1. Cs2InCrF6 (Fm-3m): r²SCAN+U electron density of states mass 20 m_e, effective density of conduction states at 300 K 2.2e+21 per cm³, distance to the next conduction band of its spin 0.00 eV, hole mass 1.3 m_e, hole density of states mass 3.0 m_e, effective density of valence states at 300 K 1.3e+20 per cm³